First-principles data

La-Mn-Ir-Ga compound La₂MnIr₄Ga₃ [P4̄m2]
functional: r2SCAN
d ln μ/d ln V of the magnetic moment μ: 0.49
incompressibility K: 139 GPa

La-Sc compound LaSc₇ [Fm3̄m]
functional: r2SCAN
d ln μ/d ln V of the magnetic moment μ: 0.79
incompressibility K: 47.2 GPa

PdPtTeO₆ [P3̄1c]
functional: r2SCAN
d ln μ/d ln V of the magnetic moment μ: 0.14
incompressibility K: 134 GPa

Cr-Zn-Al compound Cr₂Zn₂Al₇ [C2/m]
functional: r2SCAN
d ln μ/d ln V of the magnetic moment μ: 2.22
incompressibility K: 95.1 GPa

tin niobium fluoride SnNb₂F₁₁ [Ibam]
functional: r2SCAN
d ln μ/d ln V of the magnetic moment μ: 0.02
incompressibility K: 52.9 GPa

Ca5Sn3O [I4/mcm]
functional: r2SCAN
d ln μ/d ln V of the magnetic moment μ: -1.38
incompressibility K: 36.8 GPa

Mn3GaVSe8 [R3m]
functional: r2SCAN
d ln μ/d ln V of the magnetic moment μ: 0.54
incompressibility K: 49.4 GPa

Ti6Ir5Ga [C2/m]
functional: r2SCAN
d ln μ/d ln V of the magnetic moment μ: 1.05
incompressibility K: 215 GPa

Sc4Co3In [P4/mmm]
functional: r2SCAN
d ln μ/d ln V of the magnetic moment μ: 1.45
incompressibility K: 90.4 GPa

La-Sn compound La₅Sn₃ [P6₃/mcm]
functional: r2SCAN
d ln μ/d ln V of the magnetic moment μ: 0.31
incompressibility K: 46.9 GPa

titanium chromium germanide Ti₄Cr₂Ge₅ [Ibam]
functional: r2SCAN
d ln μ/d ln V of the magnetic moment μ: 2.51
incompressibility K: 118 GPa

MgMn2Au4Al [P4/mmm]
functional: r2SCAN
d ln μ/d ln V of the magnetic moment μ: 0.34
incompressibility K: 117 GPa

Co6Ga5Al [Cmmm]
functional: r2SCAN
d ln μ/d ln V of the magnetic moment μ: 2.86
incompressibility K: 183 GPa

Cr-Ru-Zn compound CrRu₂Zn₂ [I4/mmm]
functional: r2SCAN
d ln μ/d ln V of the magnetic moment μ: 5.16
incompressibility K: 165 GPa

V₁₀Si₆N [P3̄1m]
functional: r2SCAN
d ln μ/d ln V of the magnetic moment μ: 6.38
incompressibility K: 213 GPa

dichromium phosphide (Cr₂P) [P6̄2m]
functional: r2SCAN
d ln μ/d ln V of the magnetic moment μ: 1.54
incompressibility K: 102 GPa

lanthanum iridium platinum arsenide La₂Ir₃PtAs₄ [P4̄m2]
functional: r2SCAN
d ln μ/d ln V of the magnetic moment μ: 2.06
incompressibility K: 154 GPa

tantalum manganese boride TaMnB₃ [Cmcm]
functional: r2SCAN
d ln μ/d ln V of the magnetic moment μ: 2.08
incompressibility K: 265 GPa

Hf-Rh-Au compound HfRh₂Au [P4/mmm]
functional: r2SCAN
d ln μ/d ln V of the magnetic moment μ: 5.19
incompressibility K: 218 GPa

Co5Pd [C2/m]
functional: r2SCAN
d ln μ/d ln V of the magnetic moment μ: 0.42
incompressibility K: 197 GPa

Ag5Cu3F12 [P-62m]
functional: r2SCAN
d ln μ/d ln V of the magnetic moment μ: 0.03
incompressibility K: 73.3 GPa

Mg-Ni-Pd compound Mg₄Ni₃Pd [R3̄m]
functional: r2SCAN
d ln μ/d ln V of the magnetic moment μ: 2.83
incompressibility K: 97.8 GPa

Y4Ir3Cu [P4/mmm]
functional: r2SCAN
d ln μ/d ln V of the magnetic moment μ: 3.86
incompressibility K: 120 GPa

Ti-Fe compound Ti₄Fe [I4/m]
functional: r2SCAN
d ln μ/d ln V of the magnetic moment μ: 6.89
incompressibility K: 113 GPa

Ta2Co2Zn [P4/mbm]
functional: r2SCAN
d ln μ/d ln V of the magnetic moment μ: 5.08
incompressibility K: 191 GPa

MnRh2Al3 [P4/mmm]
functional: r2SCAN
d ln μ/d ln V of the magnetic moment μ: 1.95
incompressibility K: 153 GPa

Mn-Fe-Ir-Ga compound MnFeIr₄Ga₂ [P4/mmm]
functional: r2SCAN
d ln μ/d ln V of the magnetic moment μ: 0.20
incompressibility K: 247 GPa

cobalt gold germanide CoAuGe₂ [R3̄m]
functional: r2SCAN
d ln μ/d ln V of the magnetic moment μ: 1.59
incompressibility K: 108 GPa

Eu-Cu compound EuCu₂ [Imma]
functional: r2SCAN
d ln μ/d ln V of the magnetic moment μ: 0.00
incompressibility K: 59.8 GPa

YMn2Ge2 [I4/mmm]
functional: r2SCAN
d ln μ/d ln V of the magnetic moment μ: 0.69
incompressibility K: 84.7 GPa

MgMnGa4Se8 [P-4]
functional: r²SCAN+rVV10
d ln μ/d ln V of the magnetic moment μ: 0.04
incompressibility K: 40.9 GPa

Fe-Ga-Al compound Fe₁₀GaAl₅ [I422]
functional: r2SCAN
d ln μ/d ln V of the magnetic moment μ: 0.71
incompressibility K: 138 GPa